compound	space group	case	method	remark	result
adsorbate-free Al (111) facet	-	C atom (bonded to 2 H, C and Zn; one of 2 alike) of intact adsorbed ZnEt2, surface coverage 0.91 nm⁻²	r²SCAN on r²SCAN+rVV10 geometries	at best metastable, as a reacted form is lower	Bader effective charge of carbon in the ground state -0.30 e; QTAIM charge of C in the presence of the core hole, including the hole's charge -1.14 e; adsorbate Bader electron gain in the core-hole state (overstates charge transfer) 0.61
bare (10-10) face of AlN	-	C atom (in C2H6N; bonded to 3 H and N; one of 2 alike) of reacted SiH(NMe2)3 (split into C4H13N2Si (on Al and N) and C2H6N (on Al)), surface coverage 1.08 nm⁻²	r²SCAN on r²SCAN+rVV10 geometries	other products may be lower	Bader effective charge of carbon in the ground state 0.34 e; QTAIM charge of C in the presence of the core hole, including the hole's charge -0.78 e; adsorbate Bader electron gain in the core-hole state (overstates charge transfer) 0.14; range of initial-state C 1s core-level shifts among like atoms (max − min) 0.18 eV
bare Ir(111)	-	C atom (in C8H13Pt; bonded to 3 H and C) of the adsorbed product of the step Pt(MeCp)Me3 → Pt(MeCp)Me2* + Me*, coverage 0.98 per nm²	r²SCAN on r²SCAN+rVV10 geometries	the product may have lower forms	Bader effective charge of carbon in the ground state -0.05 e; QTAIM charge of C in the presence of the core hole, including the hole's charge -1.14 e; adsorbate Bader electron gain in the core-hole state (overstates charge transfer) 0.70
clean α-Al₂O₃(0001) slab	-	C atom (bonded to H, 2 C and Ru; one of 10 alike) of intact adsorbed RuCp2, surface coverage 0.73 nm⁻²	r²SCAN on r²SCAN+rVV10 geometries	-	Bader effective charge of carbon in the ground state -0.14 e; QTAIM charge of C in the presence of the core hole, including the hole's charge -1.24 e; adsorbate Bader electron gain in the core-hole state (overstates charge transfer) 0.09; range of initial-state C 1s core-level shifts among like atoms (max − min) 0.43 eV
amorphous HfO₂ surface at a coverage of 6.7 OH per nm²	-	C atom (bonded to H and 2 C; one of 5 alike) of intact adsorbed aniline, surface coverage 0.84 nm⁻²	r²SCAN on r²SCAN+rVV10 geometries	one small patch, and a learned potential made the glass	Bader effective charge of carbon in the ground state -0.06 e; QTAIM charge of C in the presence of the core hole, including the hole's charge -1.24 e; adsorbate Bader electron gain in the core-hole state (overstates charge transfer) 0.12; range of initial-state C 1s core-level shifts among like atoms (max − min) 0.19 eV
bare Mo(110)	-	C atom (in C8H13Pt; bonded to 3 C, and to Mo of the surface) of the adsorbed product of the step Pt(MeCp)Me3 → Pt(MeCp)Me2* + Me*, coverage 0.89 per nm²	r²SCAN on r²SCAN+rVV10 geometries	the product may have lower forms	Bader effective charge of carbon in the ground state -0.20 e; QTAIM charge of C in the presence of the core hole, including the hole's charge -1.11 e; adsorbate Bader electron gain in the core-hole state (overstates charge transfer) 0.92
adsorbate-free Rh (111) facet	-	C atom (bonded to 3 H and Al) of intact adsorbed AlMe3, surface coverage 1.01 nm⁻²	r²SCAN on r²SCAN+rVV10 geometries	-	Bader effective charge of carbon in the ground state -0.72 e; QTAIM charge of C in the presence of the core hole, including the hole's charge -1.36 e; adsorbate Bader electron gain in the core-hole state (overstates charge transfer) 0.53
hydroxylated wurtzite ZnO(0001), with 5.6 bridging OH per nm²	-	C atom (in C5H7O2; bonded to H and 2 C) of reacted acetylacetone (enol) (split into C5H7O2 (on Zn) and H (on O)), coverage 0.92 per nm²	r²SCAN on r²SCAN+rVV10 geometries	the slab has an unscreened polarization field; other products may be lower	Bader effective charge of carbon in the ground state 0.07 e; QTAIM charge of C in the presence of the core hole, including the hole's charge -1.24 e; adsorbate Bader electron gain in the core-hole state (overstates charge transfer) 0.17
bare (110) face of NiAl	-	C atom (bonded to H and 2 C; one of 4 alike) of intact adsorbed MgCp2, surface coverage 1.08 nm⁻²	r²SCAN on r²SCAN+rVV10 geometries	partly dissociated, with a bond stretched by over 18%	Bader effective charge of carbon in the ground state -0.20 e; QTAIM charge of C in the presence of the core hole, including the hole's charge -1.31 e; adsorbate Bader electron gain in the core-hole state (overstates charge transfer) 0.60; range of initial-state C 1s core-level shifts among like atoms (max − min) 0.20 eV
Si₃N₄(0001) (β phase, NH₂: 6.0 nm⁻², NH: 6.0 nm⁻²)	-	C atom (in C5H7O2, which has no bond to the surface; bonded to H and 2 C) of reacted acetylacetone (enol) (split into C5H7O2 (with no bond to the surface) and H (on N)), surface coverage 0.67 nm⁻²	r²SCAN on r²SCAN+rVV10 geometries	other products may be lower	Bader effective charge of carbon in the ground state -0.04 e; QTAIM charge of C in the presence of the core hole, including the hole's charge -1.24 e; adsorbate Bader electron gain in the core-hole state (overstates charge transfer) 0.09
Ru(0001), with a quarter layer of O in hcp hollows (2×2)	-	C atom (bonded to 2 H, C and I) of intact adsorbed EtI, coverage 0.99 per nm²	r²SCAN on r²SCAN+rVV10 geometries	-	Bader effective charge of carbon in the ground state -0.17 e; QTAIM charge of C in the presence of the core hole, including the hole's charge -1.11 e; adsorbate Bader electron gain in the core-hole state (overstates charge transfer) 0.79
gaseous acetylacetone (enol) (Hacac)	-	C atom (bonded to O and 2 C; C-O 1.25 Å, C-C 1.43 to 1.50 Å), gas phase, single molecule	r²SCAN on r²SCAN+rVV10 geometries	-	Bader effective charge of carbon in the ground state 0.87 e; QTAIM charge of C in the presence of the core hole, including the hole's charge -0.29 e
dehydrated a-SiO₂ (strained, exposed Si sites, 1.4 free OH nm⁻²)	-	C atom (bonded to 3 C) of intact adsorbed benzaldehyde, surface coverage 0.69 nm⁻²	r²SCAN on r²SCAN+rVV10 geometries	one small patch, and a learned potential made the glass; the surface is metastable, as it has a lower form; at best metastable, as a reacted form is lower	Bader effective charge of carbon in the ground state 0.00 e; QTAIM charge of C in the presence of the core hole, including the hole's charge -1.27 e; adsorbate Bader electron gain in the core-hole state (overstates charge transfer) 0.13
hydroxylated m-ZrO₂(-111) slab with 4.5 bridge-bonded OH per nm² of surface	-	C atom (in C6H6N; bonded to H and 2 C, and to Zr of the surface) of the adsorbed product of the step OH* + aniline → NHPh* + H2O, surface coverage 0.75 nm⁻²	r²SCAN on r²SCAN+rVV10 geometries	the product may have lower forms	Bader effective charge of carbon in the ground state -0.15 e; QTAIM charge of C in the presence of the core hole, including the hole's charge -1.31 e; adsorbate Bader electron gain in the core-hole state (overstates charge transfer) 0.19
bare a-InGaZnO₄	-	C atom (in C5H5; bonded to H and 2 C; one of 4 alike) of reacted MgCp2 (split into C5H5Mg (on O and Zn) and C5H5 (on In)), surface coverage 0.86 nm⁻²	r²SCAN on r²SCAN+rVV10 geometries	one small patch, and a learned potential made the glass; other products may be lower	Bader effective charge of carbon in the ground state -0.01 e; QTAIM charge of C in the presence of the core hole, including the hole's charge -1.22 e; adsorbate Bader electron gain in the core-hole state (overstates charge transfer) 0.26; range of initial-state C 1s core-level shifts among like atoms (max − min) 0.18 eV
bare Si(100) in the p(2×2) buckled-dimer reconstruction	-	C atom (bonded to 3 F and C) of intact adsorbed CF3COOH, surface coverage 0.85 nm⁻²	r²SCAN on r²SCAN+rVV10 geometries	at best metastable, as a reacted form is lower	Bader effective charge of carbon in the ground state 1.85 e
gaseous triphenylbismuth (BiPh3)	-	C atom (bonded to H and 2 C; the highest in binding energy of 3 such; one of 3 alike), isolated molecule	r²SCAN on r²SCAN+rVV10 geometries	-	Bader effective charge of carbon in the ground state -0.12 e; QTAIM charge of C in the presence of the core hole, including the hole's charge -1.25 e
bare Co(0001)	-	C atom (bonded to H and 2 C; one of 3 alike) of intact adsorbed benzene, coverage 1.19 per nm²	r²SCAN on r²SCAN+rVV10 geometries	-	Bader effective charge of carbon in the ground state -0.24 e; QTAIM charge of C in the presence of the core hole, including the hole's charge -1.24 e; adsorbate Bader electron gain in the core-hole state (overstates charge transfer) 0.83
c-In₂O₃	-	carbon substitutional on oxygen paired with a carbon substitutional on oxygen, charge +2, atom: C with 1 C at 1.26 Å and 2 In at 2.27 to 2.36 Å, part of the defect	r²SCAN	-	ground-state partial charge on carbon from Bader analysis -0.60 e
bare CoSi2(111), ending in a Si-Co-Si trilayer	-	C atom (bonded to O and S, and to Co of the surface) of intact adsorbed COS, coverage 0.91 per nm²	r²SCAN on r²SCAN+rVV10 geometries	at best metastable, as a reacted form is lower	Bader effective charge of carbon in the ground state 0.36 e; QTAIM charge of C in the presence of the core hole, including the hole's charge -0.47 e; adsorbate Bader electron gain in the core-hole state (overstates charge transfer) 1.07
bare TiN(100)	-	C atom (bonded to 2 C and O, and to Ti of the surface) of intact adsorbed hexafluoroacetylacetone (enol), coverage 0.86 per nm²	r²SCAN on r²SCAN+rVV10 geometries	at best metastable, as a reacted form is lower	Bader effective charge of carbon in the ground state 0.20 e; QTAIM charge of C in the presence of the core hole, including the hole's charge -0.58 e; adsorbate Bader electron gain in the core-hole state (overstates charge transfer) 0.54
bare (010) surface of NiSi (space group Pnma, b < a and b < c)	-	C atom (bonded to 2 H, C and Al; one of 2 alike) of intact adsorbed AlEt3, surface coverage 0.89 nm⁻²	r²SCAN on r²SCAN+rVV10 geometries	the thin slab distorts; the surface is metastable, as it has a lower form; at best metastable, as a reacted form is lower	Bader effective charge of carbon in the ground state -0.63 e; QTAIM charge of C in the presence of the core hole, including the hole's charge -1.28 e; adsorbate Bader electron gain in the core-hole state (overstates charge transfer) 0.42; range of initial-state C 1s core-level shifts among like atoms (max − min) 0.26 eV
gaseous tris(ethylcyclopentadienyl)yttrium (Y(EtCp)3)	-	C atom (bonded to 2 H and 2 C; one of 3 alike), gas phase, single molecule	r²SCAN on r²SCAN+rVV10 geometries	-	Bader effective charge of carbon in the ground state 0.03 e; QTAIM charge of C in the presence of the core hole, including the hole's charge -1.09 e
W	Im-3m	C migration by the interstitial mechanism, at the highest saddle for diffusion in three dimensions, C next to 4 W	r²SCAN	-	Bader charge on C -1.45 e; C Bader volume 8.9 Å³
gaseous butanal	-	C atom (bonded to 2 H and 2 C; C-C 1.50 to 1.52 Å), gas phase, single molecule	r²SCAN on r²SCAN+rVV10 geometries	-	Bader effective charge of carbon in the ground state -0.02 e; QTAIM charge of C in the presence of the core hole, including the hole's charge -1.10 e
gaseous triethylindium (InEt3)	-	C atom (bonded to 2 H, C and In; one of 3 alike), gas phase, single molecule	r²SCAN on r²SCAN+rVV10 geometries	-	Bader effective charge of carbon in the ground state -0.34 e; QTAIM charge of C in the presence of the core hole, including the hole's charge -1.14 e
gaseous neopentane	-	C atom (bonded to 3 H and C; one of 4 alike), isolated molecule	r²SCAN on r²SCAN+rVV10 geometries	-	Bader effective charge of carbon in the ground state 0.08 e; QTAIM charge of C in the presence of the core hole, including the hole's charge -1.06 e
4H-SiC	-	interstitial fluorine atom paired with a boron substitutional on silicon, polytype 4H, defect charge 0, Si position with 4-fold C coordination at 1.89-1.90 Å	r²SCAN	-	C Bader charge (one atom, 1.8 Å from the defect center) -2.55 e; C Bader charge (one atom, 1.9 Å from the defect center) -2.61 e; C Bader charge (one atom, 2.0 Å from the defect center) -2.61 e; C Bader charge (one atom, 2.2 Å from the defect center) -1.52 e; Si Bader charge (one atom, 2.8 Å from the defect center) 2.69 e; Si Bader charge (one atom, 2.9 Å from the defect center) 2.69 e
bare Ge(100), with buckled dimers (p(2×2))	-	C atom (bonded to 3 H and C; one of 2 alike) of intact adsorbed iPrOH, coverage 0.78 per nm²	r²SCAN on r²SCAN+rVV10 geometries	-	Bader effective charge of carbon in the ground state -0.03 e; QTAIM charge of C in the presence of the core hole, including the hole's charge -1.13 e; adsorbate Bader electron gain in the core-hole state (overstates charge transfer) 0.15; range of initial-state C 1s core-level shifts among like atoms (max − min) 0.25 eV
bare Si0.5Ge0.5(100), with buckled dimers (p(2×2))	-	C atom (bonded to 3 F and C; one of 2 alike) of intact adsorbed hexafluoroacetylacetone (enol), coverage 0.82 per nm²	r²SCAN on r²SCAN+rVV10 geometries	one random arrangement of the alloy	Bader effective charge of carbon in the ground state 1.82 e
bare (110) face of RuAl	-	C atom (bonded to H, C and 2 Co) of intact adsorbed dicobalt hexacarbonyl tert-butylacetylene, surface coverage 1.00 nm⁻²	r²SCAN on r²SCAN+rVV10 geometries	at best metastable, as a reacted form is lower	Bader effective charge of carbon in the ground state -0.39 e; QTAIM charge of C in the presence of the core hole, including the hole's charge -1.25 e; adsorbate Bader electron gain in the core-hole state (overstates charge transfer) 0.88
IrSi	Pnma	C migration by the interstitial mechanism, at the highest saddle for diffusion within the (100) plane, C next to 2 Si and 2 Ir	r²SCAN	-	Bader charge on C -1.39 e; C Bader volume 10.3 Å³